cubic Y3ScO (Pm-3m, #221); r²SCAN; unscreened Drude plasma frequency ħω_p: 2.42 eV; position of the lowest plasmon resonance: 8.03 eV; fraction of incident sunlight absorbed by an opaque specimen: 46 %; T_vis of a 10 nm film: 32 %; mean imaginary dielectric constant ε₂ due to interband transitions at wavelengths of 800 to 2500 nm: 30
orthorhombic HfNiAl4 (Cmcm, #63); r²SCAN; unscreened Drude plasma frequency ħω_p: 3.37 eV; minimum principal-axis bare plasma energy ħω_p,min: 3.25 eV; position of the lowest plasmon resonance: 16.94 eV; fraction of incident sunlight absorbed by an opaque specimen: 39 %; T_vis of a 10 nm film: 14 %; width of the hyperbolic frequency range: 0.00 eV
rhombohedral Ca2Pd15Ag2 (R-3m, #166); r²SCAN; unscreened Drude plasma frequency ħω_p: 3.24 eV; minimum principal-axis bare plasma energy ħω_p,min: 3.12 eV; position of the lowest plasmon resonance: 7.67 eV; −ε_1/ε_2 at 633 nm: 0.57; fraction of incident sunlight absorbed by an opaque specimen: 33 %; T_vis of a 10 nm film: 29 %
rhombohedral BaNiRhZn (R3m, #160); r²SCAN; unscreened Drude plasma frequency ħω_p: 3.82 eV; minimum principal-axis bare plasma energy ħω_p,min: 2.10 eV; position of the lowest plasmon resonance: 5.86 eV; fraction of incident sunlight absorbed by an opaque specimen: 47 %; T_vis of a 10 nm film: 30 %; width of the hyperbolic frequency range: 0.10 eV
Zr2Pd9Ag (P4/mmm); r²SCAN; unscreened Drude plasma frequency ħω_p: 3.85 eV; minimum principal-axis bare plasma energy ħω_p,min: 1.97 eV; position of the lowest plasmon resonance: 8.88 eV; fraction of incident sunlight absorbed by an opaque specimen: 43 %; T_vis of a 10 nm film: 9 %; width of the hyperbolic frequency range: 0.09 eV
cubic Ba4SrTa3O12 (Im-3m, #229); r²SCAN; unscreened Drude plasma frequency ħω_p: 2.08 eV; position of the lowest plasmon resonance: 0.99 eV; spectral width of the transmission window above the plasmon: 0.55 eV; fraction of incident sunlight absorbed by an opaque specimen: 83 %; T_vis of a 10 nm film: 97 %; mean imaginary dielectric constant ε₂ due to interband transitions at wavelengths of 800 to 2500 nm: 0.17
tetragonal PdPt6Zn (P4/mmm, #123); r²SCAN; unscreened Drude plasma frequency ħω_p: 5.78 eV; minimum principal-axis bare plasma energy ħω_p,min: 5.29 eV; −ε_1/ε_2 at 633 nm: 0.96; fraction of incident sunlight absorbed by an opaque specimen: 24 %; T_vis of a 10 nm film: 20 %; width of the hyperbolic frequency range: 0.00 eV
monoclinic Ba3RhIn (C2/m, #12); r²SCAN; unscreened Drude plasma frequency ħω_p: 1.41 eV; minimum principal-axis bare plasma energy ħω_p,min: 1.25 eV; position of the lowest plasmon resonance: 8.33 eV; fraction of incident sunlight absorbed by an opaque specimen: 51 %; T_vis of a 10 nm film: 32 %; width of the hyperbolic frequency range: 0.00 eV
Sc3AuC (Pm-3m); r²SCAN; unscreened Drude plasma frequency ħω_p: 3.03 eV; position of the lowest plasmon resonance: 13.11 eV; fraction of incident sunlight absorbed by an opaque specimen: 54 %; T_vis of a 10 nm film: 30 %; mean imaginary dielectric constant ε₂ due to interband transitions at wavelengths of 800 to 2500 nm: 18
La4Sb3N2 (C2/m); r2SCAN+rVV10; unscreened Drude plasma frequency ħω_p: 1.89 eV; minimum principal-axis bare plasma energy ħω_p,min: 1.14 eV; position of the lowest plasmon resonance: 12.01 eV; fraction of incident sunlight absorbed by an opaque specimen: 68 %; T_vis of a 10 nm film: 49 %; width of the hyperbolic frequency range: 0.18 eV
Sr2RhZn3Ga4 (P-4m2); r²SCAN; unscreened Drude plasma frequency ħω_p: 5.03 eV; minimum principal-axis bare plasma energy ħω_p,min: 3.16 eV; position of the lowest plasmon resonance: 12.32 eV; −ε_1/ε_2 at 633 nm: 1.0; fraction of incident sunlight absorbed by an opaque specimen: 33 %; T_vis of a 10 nm film: 35 %
Ni2PtAu (Pmmm); r²SCAN; unscreened Drude plasma frequency ħω_p: 5.80 eV; minimum principal-axis bare plasma energy ħω_p,min: 5.63 eV; −ε_1/ε_2 at 633 nm: 0.68; fraction of incident sunlight absorbed by an opaque specimen: 30 %; T_vis of a 10 nm film: 24 %; width of the hyperbolic frequency range: 0.00 eV
cubic CaY3Fe (Pm-3m, #221); r²SCAN; unscreened Drude plasma frequency ħω_p: 2.90 eV; position of the lowest plasmon resonance: 10.95 eV; −ε_1/ε_2 at 633 nm: 0.29; fraction of incident sunlight absorbed by an opaque specimen: 44 %; T_vis of a 10 nm film: 32 %; mean imaginary dielectric constant ε₂ due to interband transitions at wavelengths of 800 to 2500 nm: 28
cubic Ba6In2OF (Fm-3m, #225); r2SCAN+rVV10; unscreened Drude plasma frequency ħω_p: 2.29 eV; position of the lowest plasmon resonance: 6.65 eV; −ε_1/ε_2 at 633 nm: 0.07; fraction of incident sunlight absorbed by an opaque specimen: 54 %; T_vis of a 10 nm film: 42 %; mean imaginary dielectric constant ε₂ due to interband transitions at wavelengths of 800 to 2500 nm: 17
hexagonal YZr2Ga6 (P6/mmm, #191); r²SCAN; unscreened Drude plasma frequency ħω_p: 3.66 eV; minimum principal-axis bare plasma energy ħω_p,min: 2.89 eV; position of the lowest plasmon resonance: 14.94 eV; fraction of incident sunlight absorbed by an opaque specimen: 47 %; T_vis of a 10 nm film: 23 %; width of the hyperbolic frequency range: 0.00 eV
tetragonal BaAuGa2Ge (I4mm, #107); r²SCAN; unscreened Drude plasma frequency ħω_p: 4.65 eV; minimum principal-axis bare plasma energy ħω_p,min: 3.25 eV; position of the lowest plasmon resonance: 12.04 eV; fraction of incident sunlight absorbed by an opaque specimen: 42 %; T_vis of a 10 nm film: 21 %; width of the hyperbolic frequency range: 0.00 eV